Simulation summary

Within rVV10, MnCoNi2Te8 (space group No. 12) (remark: not the ground state) is found to have a net moment of 0.22 μB per atom.
Mn3Pb (space group No. 99) (on the lattice of Mn3Sn) was studied in PBEsol, where its net moment equals 0.00 μB per atom.
LiLu2RuO6 (space group No. 14) (-2.4% uniaxial strain along [010], other dimensions held) was studied in HSE06, where its net moment equals 0.30 μB per atom.
Mn3InC (space group No. 221) was studied in HSE06, where its net moment equals 2.37 μB per atom.
CrAg8 (space group No. 139) was studied in r²SCAN, where its net moment equals 0.50 μB per atom.
Ba2RuInO6 (space group No. 225) was studied in AM05 (remark: not the ground state), where its net moment equals 0.30 μB per atom.
Within HSE06, V3GaO6 (space group No. 146) is found to have a net moment of 0.60 μB per atom.
Cu2MoBr6 (space group No. 148) was studied in PBEsol, where its net moment equals 0.22 μB per atom.